DFT results

Li2CrI4 in No. 12 by DFT-HSE06 -> mean distance from the I site to its first shell of neighbours 2.977 Å